- low-density a-InGaZnO₄ (ρ = 4.75 g/cm³), O atom (neighbours Ga at 1.83 Å (which has 4 O), Zn at 1.98 Å (4 O), In at 2.18 Å (3 O); 3.72 Å from the defect) at an O vacancy (charge 0; the missing O was bonded to 3 In; nearest metals In at 1.9 Å, In at 2.0 Å, In at 3.0 Å, Zn at 3.3 Å and In at 3.6 Å): LAK ΔSCF on r2SCAN geometries (remark: not checked against measurements; a learned potential made the glass) O 1s chemical shift in binding energy, referenced to the average of all O sites in the defect-free film -0.51 eV